Computed values

electron-attachment-induced dissociation of gaseous HCl into Cl⁻ and a neutral hydrogen atom
functional: PBE0-D3(BJ)//ωB97X-D3(BJ)
remark: not checked against measurements
minimum energy thermochemically required for the reaction at 0 K: 0.78 eV

HfO2 (amorphous, 6.7 surface OH per nm²), intact adsorbed AlMe2Cl, adsorbate coverage of 0.84 per nm²
functional: r2SCAN on r2SCAN+rVV10 geometries
remark: one small patch, and a learned potential made the glass
change in the vacuum energy level from the adsorbate-free to the adsorbate-covered surface: 0.87 eV

gas-phase dissociation SiH2Me → SiH2 + CH3
functional: ωB97M-V//ωB97X-D3(BJ)
remark: not checked against measurements
bond dissociation energy D_0: 2.66 eV

SiI4 on the bare p(2×2)-reconstructed Ge(100) surface with buckled dimers, not dissociated, surface concentration 0.78E14 cm-2
functional: r2SCAN+rVV10
remark: partly dissociated, with a bond stretched by over 18%; at best metastable, as a reacted form is lower in r2SCAN+rVV10
substrate deformation energy E_def,sub: 0.82 eV
adsorbate preparation energy: 3.87 eV
adsorbate-surface interaction energy relative to the deformed fragments: -6.41 eV
non-local dispersion part of the adsorption energy: -0.60 eV
zero-point energy change upon adsorption (ΔZPE): -0.02 eV
ω_max of the adsorbate (harmonic): 322 1/cm

gas-phase reaction NH3 + SiCl(OSiH3)3 → HCl + Si(NH2)(OSiH3)3, second reactant: a molecular model of a chloride; surface modeled: silica
functional: ωB97M-V//ωB97X-D3(BJ)
remark: not checked against measurements
enthalpy of reaction at 298 K: 28.9 kJ mol⁻¹
Gibbs free energy change for the reaction at 100 °C and 1 bar: 32.1 kJ mol⁻¹
Gibbs free energy change for the reaction at 200 °C and 1 bar: 32.3 kJ mol⁻¹
Gibbs free energy change for the reaction at 300 °C and 1 bar: 32.1 kJ mol⁻¹
Gibbs free energy change for the reaction at 400 °C and 1 bar: 31.7 kJ mol⁻¹

gaseous ZrF⁺, triplet, cation of: zirconium monofluoride
functional: ωB97X-D3(BJ)
Hirshfeld charge q(Zr): 1.17 e
Hirshfeld charge q(F): -0.17 e
Hirshfeld spin on Zr: 1.99
Hirshfeld spin on F: 0.01

scandium-doped wurtzite AlN (8.33% of cation sites), (0001) epitaxial film, biaxial strain of +2%, alloy modelled by one Al44Sc4N48 SQS, spatially uniform P reversal passing through hexagonal BN-like layers
functional: r2SCAN+rVV10
remark: this method missed its lab check; real films switch at far lower fields
homogeneous-switching coercive field from the path's steepest slope, forward: 25.4 MV/cm
homogeneous-switching coercive field from the path's steepest slope, backward: 25.5 MV/cm

aqueous cleavage of the As-O bond of As(OH)2-OAs(OH)2 (a cluster model of the native oxide of a III-V compound of As) by water, alternative direct route with no adduct rather than the lowest route found, in neat water with 3 additional explicit waters
functional: LC-ωPBE-D3(BJ)/SMD//B3LYP-D4
remark: this method missed its lab check
ΔG‡(25 °C, largest rise from reactants or any earlier minimum): 91.9 kJ mol⁻¹

diamond cubic silicon in Fd-3m, carbon interstitial defect next to aluminum at a substitutional site (C_i–Al_Si), charge 0, spin 1/2, about C2v symmetry, nucleus: C with 2 Si at 1.82 Å and 1 Al at 1.88 Å, part of the defect and with the most spin
functional: r2SCAN on HSE06 geometries
remark: in a test radical the isotropic part was over 25% off the all-electron value
¹³C isotropic hyperfine parameter a_iso: 104 MHz
b(¹³C) (where A∥ = a + 2b): 50.8 MHz

non-crystalline In–Ga–Zn oxide with [In]:[Ga]:[Zn] = 5:1:6, O atom (bonded to 3 In and 1 Zn; to 3 In without the defect; 3.34 Å from the defect) at an O vacancy (charge 0; the missing O was bonded to 4 In; nearest metals In at 1.5 Å, In at 2.1 Å, In at 2.2 Å, In at 2.6 Å and Zn at 3.7 Å)
functional: r2SCAN
remark: such values missed their lab check; a learned potential made the glass; the sign means little, as η is near 1
¹⁷O QCC (C_Q): -2.80 MHz
EFG tensor asymmetry: 0.99

the gas-phase dissociation Ir(PF3) → Ir + PF3
functional: CCSD(T)//ωB97X-D3(BJ)
remark: not checked against measurements; includes a large, rough spin-orbit shift
bond dissociation energy D_0: 2.67 eV

α-PbO2-type TiO2 with 1 Pb for Ti and 2 F for O in 8 formula units, lowest arrangement found, stress-free
functional: r2SCAN+rVV10
remark: this method missed its lab check; the α-PbO2-type cell is partly reconstructed; functionals give different forms of the α-PbO2-type cell; these methods wrongly put other TiO2 phases below rutile; the α-PbO2-type cell's phonons weren't tested
E − E_rutile: -11.4 meV per formula unit